Calculated properties

With r²SCAN, we obtain for AlZrFe₂ [Pmma, #51] a resistivity times mean free path along worst axis of 65.0 ×10⁻¹⁶ Ω m².

With r²SCAN+rVV10, we obtain for C₁₆H₁₂I₂ [R3̄m, #166] a calculated least direct gap of 3.34 eV and a calculated band gap with spin-orbit coupling of 3.24 eV.

With r²SCAN, we obtain for CaReO4Cl [C2/m] a mean Bader charge (Ca) of 1.66 e, a mean Bader charge (Re) of 2.99 e, a mean Bader charge (O) of -0.96 e and a mean Bader charge (Cl) of -0.79 e.

Calculations on Sn₂AuNiLa [P4/nmm, #129] with r²SCAN yield a permittivity at 633 nm (ε1) of 0.17 and a permittivity at 633 nm (ε2) of 16.

With r²SCAN, we obtain for TiFe22B6 [Fm-3m] a states at the Fermi level per eV per atom of its element (Ti 3d) of 0.22, a states at the Fermi level per eV per atom of its element (Fe 3d) of 0.54 and a states at the Fermi level per eV per atom of its element (B 2p) of 0.15.

With HSE06, we obtain for RhPrSr₃O₆ [R3̄c, #167] (remark: 4f levels left out) a calculated band gap of 3.80 eV.

With r²SCAN, we obtain for Zr2Ni2Cu [P4/mbm] a mean Bader basin volume (Zr) of 13.9 Å³, a mean Bader basin volume (Ni) of 16.4 Å³ and a mean Bader basin volume (Cu) of 17.4 Å³.

Calculations on Zn₄Ni₄Sr₃ [I4̄3m, #217] with r²SCAN yield a mean Bader basin volume (Sr) of 19.6 Å³, a mean Bader basin volume (Ni) of 16.8 Å³ and a mean Bader basin volume (Zn) of 21.7 Å³.

With r²SCAN, we obtain for Zr2Cu4GaAl [P-3m1] a field gradient Vzz (Zr) of -1.92 ×10²¹ V/m², a field gradient's asymmetry (Zr) of 0.00, a quadrupole coupling size (Zr) of 8.16 MHz, a highest NQR line (Zr) of 2.45 MHz, a field gradient Vzz (Ga) of 6.54 ×10²¹ V/m² and a field gradient's asymmetry (Ga) of 0.00.

Calculations on BiCs₅O₄F₂ [Amm2, #38] with r²SCAN+rVV10 yield an electron mass (along c) of 0.91 m_e, an electron mass (along b) of 0.98 m_e and an electron mass (along a) of 1.2 m_e.

With r²SCAN, we obtain for AgZrHf₂N [P4/mmm, #123] a states at the Fermi level of 0.43 per eV per atom.

Calculations on SnCuAgTe₃ [P2₁/m, #11] with r²SCAN+rVV10 yield a resistivity times mean free path along worst axis of 29.3 ×10⁻¹⁶ Ω m².